DFT results

| Formula | Symmetry | System | Functional | Remark | Result |
|---|---|---|---|---|---|
| TlPbBr3 | Cmcm | Se substituting for Br (2-fold site), 1 in 18 | r2SCAN+rVV10 | - | net spin magnetisation per cell 1 μB; highest spin moment of any atom 0.752 μB |
| rhombohedral Ba3V2O8 | R-3m | Te substitutional on vanadium (Te_V), doped with 12.5% tellurium | HISS | - | net spin magnetisation per cell 1 μB; highest spin moment of any atom 0.203 μB |
| trigonal ZrI3 | P-31m | neutral N at an interstitial site (N_i), supercell of 24 atoms | rVV10 | - | net spin magnetisation per cell 1 μB; highest spin moment of any atom 0.252 μB |
| PbC2N2S2 | C2/c | neutral N-on-C antisite, 28-atom cell | AM05 | - | net spin magnetisation per cell 1 μB; highest spin moment of any atom 0.772 μB |
| AlNbO4 | P2 | F substituting for O (site 4 of 6), 1 in 24 | r2SCAN+D3(BJ)-ATM | - | net spin magnetisation per cell 1 μB |
| tetragonal Cs2CuMnCl6 | I4/mmm | neutral H at an interstitial site (H_i), supercell of 30 atoms | r²SCAN | - | net spin magnetisation per cell 13 μB; highest spin moment of any atom 4.365 μB |
| orthorhombic SnGe2Si5 | Pmm2 | neutral Ge vacancy defect (Vac_Ge) (site 1 of 2), supercell of 32 atoms | HSE | doubtful | net spin magnetisation per cell 0.250 μB; highest spin moment of any atom 0.037 μB |
| Pb3CdSeTe3 | Pmmm | neutral Pb vacancy (site 2 of 2), 32-atom cell | DFT-LDA | - | net spin magnetisation per cell 0.001 μB; highest spin moment of any atom 0.000 μB |